Calculated properties

manganese aluminum in P4/mmm, gallium substitutional on aluminum (GaAl), dopant: Ga, 5% by r²SCAN -> mean density of states in a window of roughly ±0.4 eV centred on E_F 0.477 states/eV per atom, spin polarization ratio near the Fermi energy -44.91 %, net μ_spin per cell 50.19 Bohr magnetons, highest spin magnetic moment among all atomic sites 2.594 Bohr magnetons
SnSi₅C₆ in Pmm2 by GFN1-xTB (tight binding) -> calculated largest eigenvalue gap in the neighborhood of the Fermi level 1.762 eV, calculated highest occupied to lowest unoccupied eigenvalue gap 1.762 eV
La₂NbO₅ in I4/m, neutral antisite lanthanum on the niobium sublattice (LaNb), simulation box of 32 atoms by DD-r2SCANH -> calculated largest eigenvalue gap in the neighborhood of the Fermi level 3.145 eV, calculated highest occupied to lowest unoccupied eigenvalue gap 3.145 eV
rubidium tellurate in I4/mmm, nitrogen substitutional on oxygen (NO) (next to 2 Te), 1 of 20 replaced by r²SCAN -> substitution energy 4.57 eV
Ca₂Pt₃CuAl₄ in P4̄m2, neutral aluminum vacancy (VAl) (site 1 of 3), simulation box of 30 atoms by r2SCAN+SOC -> mean density of states in a window of roughly ±0.4 eV centred on E_F 0.439 states/eV per atom
Zr₂Cu₂GeSiAs₂ in P4̄m2 by GGA-PBEsol -> mean density of states in a window of roughly ±0.4 eV centred on E_F 0.207 states/eV per atom
HfPt9Zn2 in P4/mmm, neutral B interstitial, 24-atom cell by r2SCAN+SOC -> mean density of states in a window of roughly ±0.4 eV centred on E_F 0.508 states/eV per atom
W₄Cr₅ in I4/mmm, neutral chromium vacancy (VCr) (14-fold site), 27-atom supercell, Cr-rich conditions by r²SCAN -> defect formation enthalpy ΔH_f 2.75 eV
Y₂ScInO in P4/mmm, neutral oxygen vacancy (VO), simulation box of 30 atoms by GGA-PBEsol -> mean density of states in a window of roughly ±0.4 eV centred on E_F 0.723 states/eV per atom
Be3ZnCd2Se3Te3 in P31m, (10-10) surface, 12.2 Å film by sX-LDA -> calculated smallest valence-to-conduction band gap at the same k-point 2.391 eV
Sc₃SiTe₂ in C2/m, (010)-oriented surface, film thickness 18.0 Å by r²SCAN -> vacuum work function 3.72 eV
Pt₃Se₄Te₂, indium substitutional on platinum (InPt) (next to 3 Se and 3 Te) in a sheet, 1 of 9 replaced by HSE (remark: doubtful) -> vacuum work function 4.98 eV